Computed values

Ge2Si3O10 [C2], (001) in-plane biaxial strain of +1% by DFT-PBE → distance from silicon to the furthest atom in its first coordination sphere 1.645 Å
GeSiO4 [C2], +0.75% uniaxial strain along [100] by DFT-PBE → distance from silicon to the furthest atom in its first coordination sphere 1.648 Å, ⟨ε⊥⟩ -0.206 %
TiV3Co4Si4 [Pm], uniaxially strained by +0.8% along [100] by DFT-PBEsol → distance from silicon to the furthest atom in its first coordination sphere 2.580 Å, ⟨ε⊥⟩ -0.229 %
delta-Ni2Si, (001) in-plane biaxial strain of -3% by DFT-PBEsol → distance from silicon to the furthest atom in its first coordination sphere 2.544 Å, lattice strain Δd/d0 of the (001) planes 3.273 %
Cr2SiO4 [Fddd] by DFT-PBE → distance from silicon to the furthest atom in its first coordination sphere 1.648 Å
HfTi3Si4 [Pm], (001) in-plane biaxial strain of +2.4% by DFT-PBE → distance from silicon to the furthest atom in its first coordination sphere 2.854 Å, lattice strain Δd/d0 of the (001) planes -1.966 %
Si5GeN8 [Pm], (001) in-plane biaxial strain of -1.5% by DFT-PBE → distance from silicon to the furthest atom in its first coordination sphere 1.764 Å, lattice strain Δd/d0 of the (001) planes 1.072 %
Co3GeSi2 [Cmmm], (010) in-plane biaxial strain of -2% by DFT-PBEsol → distance from silicon to the furthest atom in its first coordination sphere 2.842 Å, lattice strain Δd/d0 of the (010) planes 2.700 %